Computed values

* amorphous In-Ga oxide (In:Ga = 2:1), In atom (bonded to 4 O and 1 H; to 5 O without the defect; 1.84 Å from the defect) at an O vacancy holding one H (charge +1; as H on metal; the missing O was bonded to 2 In and 1 Ga; nearest metals In at 1.9 Å, Ga at 2.0 Å, In at 2.5 Å, In at 3.4 Å and In at 3.4 Å): DFT-r2SCAN (remark: such values missed their lab check, which had only other elements; a learned potential made the glass) ¹¹⁵In NMR quadrupolar coupling parameter C_Q -282 MHz, η (EFG) 0.82
* exchange reaction ZnCl2(g) + SiH2I2(g) → ZnClI(g) + SiH2ClI(g): transition-state theory with Eckart tunneling on PBE0-D3(BJ)//ωB97X-D3(BJ) (remark: not checked against measurements) common logarithm of the high-pressure limiting rate coefficient in cm³ molecule⁻¹ s⁻¹ at 100 °C -18.1, common logarithm of the high-pressure limiting rate coefficient in cm³ molecule⁻¹ s⁻¹ at 200 °C -17.2, common logarithm of the high-pressure limiting rate coefficient in cm³ molecule⁻¹ s⁻¹ at 300 °C -16.6, common logarithm of the high-pressure limiting rate coefficient in cm³ molecule⁻¹ s⁻¹ at 400 °C -16.2
* monoclinic ZrO2 (P21/c), C on O's site next to Nb on Zr's site, charge 0, spin 1/2, on the O site with 4 Zr at a mean 2.21 Å, about C1 symmetry, nucleus: Zr with 6 O at 2.04 to 2.32 Å and 1 C at 2.27 Å, 2.27 Å from the atom with the most spin: PBEsol on HSE06 geometries (remark: not checked against measurements; this charge is never the stable one) quadrupole interaction constant eQV_zz/h for zirconium-91 -26.2 MHz
* the aqueous cleavage of the Y-O bond of Y(OH)2(H2O)-OY(OH)2(H2O) (a cluster model of Y2O3) by HF with H3O⁺, 3 further explicit waters, etchant at 1 mol/L, its parts already together, a path on which the metal first binds the new group: LC-ωPBE-D3(BJ)/SMD//B3LYP-D4 (remark: this method missed its lab check; the metal has fewer neighbors than in many solids, so may react far more easily than its film; the metal may hold too few waters; ωB97M-V's barriers on metals are below measured ones; forms with a further bridge, which can be much lower, were left out) Gibbs free energy barrier at 25 °C (largest rise from the reactants or any preceding minimum) 42.0 kJ/mol, log10 of the reaction rate per bond in 1/s from the Eyring equation at 25 °C with the preassociated etchant complex at 1 M 5.4
* gaseous IrCp(py), name: (cyclopentadienyl)(pyridine)iridium: binary-encounter-Bethe (BEB) theory on G0W0 levels//ωB97X-D3(BJ) (remark: not checked against measurements) total electron-impact ionization cross section at 50 eV 32.5 Å², total electron-impact ionization cross section at 70 eV 34.0 Å², total electron-impact ionization cross section at 100 eV 32.8 Å², total electron-impact ionization cross section at 200 eV 25.9 Å², total electron-impact ionization cross section at 500 eV 15.2 Å², total electron-impact ionization cross section at 1000 eV 9.17 Å²
* fluorinated (001)-oriented m-HfO2 slab with 7.6 bridge-bonded F atoms per nm², surface O atom (bonded to 2 Hf, and to C of the adsorbate; 0.1 Å below the adsorbate-free surface's top heavy atom) beside reacted hexafluorobutadiene (split into C4F5 (on Hf and O) and F (on Hf)), surface coverage 0.95 nm⁻²: HSE06 ΔSCF on r²SCAN+rVV10 geometries (remark: its lab check passed, but had no case like this; one of several forms of this termination; the surface is metastable, as it has a lower form; other products may be lower) O 1s binding energy (referenced to the vacuum level of the adsorbate-free surface, calibrated to one measured line) 538.33 eV, binding energy offset of the oxygen 1s photoemission peak from the substrate's own peak 1.85 eV
* alpha-cristobalite SiO2 (101) surface carrying 4.9 × 10¹⁴ single silanols/cm², band of the torsion of OH bonded to Zr (one mode per cell) at the reacting site before the step Zr-O-H* + HfCl4 → Zr-O-HfCl3* + HCl (earlier: ZrCl4 binds at O-H and loses Cl as HCl, then H2O replaces the grafted group's Cl with OH, releasing HCl (three times)), cell area 1.6 nm²: rev-vdW-DF2 (remark: such values missed their lab check in r2SCAN+rVV10; less sure, as it couples to atoms that were held) band position (harmonic approximation) 410 cm^-1
* HfN (Fm-3m, No. 225), vacancy-assisted gallium migration, substitutional on the N site, paired with V_N: RPBE on r²SCAN geometries (remark: the same calculation in r2SCAN missed its lab check) activation energy of diffusion at a fixed vacancy concentration 3.05 eV